Computed values

Task: estimate the SCAN result for KBaFe4As4 (space group #12).
Answer: electronic density of states near the Fermi level (within about 0.2 eV) 0.625 states/eV per atom, spin polarisation near the Fermi level -2.45 % and largest on-site spin moment 2.229 Bohr magnetons

Task: estimate the PET-OMAD-S+D3(BJ) (machine-learned potential) result for Mo2SeTe3 (space group P3m1) (-2.25% biaxial strain in the (0001) plane).
Answer: ΔE vs. the undeformed cell 13.04 meV atom⁻¹ and avg. in-plane stress (+ = tension) -4.338 GPa